Computed values

| compound | symmetry | system | method | remark | result | measured |
|---|---|---|---|---|---|---|
| BSe | R$\bar{3}$m | (0001)-plane biaxial strain: +1.6% | r2SCAN+D3(BJ) | - | calculated direct band gap 3.015 eV | - |
| Na$_2$Pt | Fm$\bar{3}$m | - | LDA | - | calculated band gap 0.61 eV | - |
| hcp Fe | - | (11$\bar{2}$0)-plane biaxial strain: +0.75% | r²SCAN | - | lattice parameter a 2.445 Å; lattice constant c 3.874 Å; calculated density 9.303 g/cc; mean nearest-neighbour distance 2.393 Å; shortest Fe nearest-neighbour distance 2.393 Å; maximum distance from Fe to its first-shell neighbors 2.445 Å | unstrained Fe (α, bcc, Im-3m): density = 7.87 g/cm³ (298 K) |
| Sr$_2$H$_4$SeS$_3$ | Cm | -3% strain applied along the [001] axis | GW (G0W0 from r2SCAN) | - | calculated direct band gap 5.601 eV | - |
| Zr$_2$Ge | P4/nmm | - | HSE | - | average volume per atom 20.0 Å3/atom | - |
| RbIrSe$_2$ | R$\bar{3}$m | - | HSE | - | average volume per atom 24.0 Å3/atom | - |
| TiAl$_2$Si | I$\bar{4}$m2 | - | GGA-PBEsol | doubtful | electron-phonon resistivity at 300 K 35.9 μΩ-cm | - |
| SrGa4O7 | C2/c | -0.8% uniaxial strain along [001] | MACE-MPA-0+D3(BJ) (machine-learned potential) | - | strain energy 0.365 meV per atom; axial stress under uniaxial loading (tensile positive) -1.016 GPa | - |
| MgPbSn4Se6 | P2/m | - | r²SCAN | - | average volume per atom 26.7 Å3/atom | - |
| InGaAl4P2Sb4 | Cm | - | rev-vdW-DF2 | - | average volume per atom 27.6 Å3/atom | - |
| ThOHI | R$\bar{3}$m | - | r2SCAN+D4 | - | lowest optical phonon frequency at Γ (imaginary shown as negative) 48.36 1/cm; mean electronic dielectric constant ε$_∞$ 5.178; long-wavelength refractive index n$_∞$ averaged over polarisation directions 2.276; n$_e$ − n$_o$ -0.155 | - |
| InSiS$_3$ | P$\bar{3}$1m | (0001)-plane biaxial strain: +0.5% | LDA | - | strain energy 0.513 meV per atom; mean in-plane stress σ$_∥$ (positive = tensile) 0.783 GPa | - |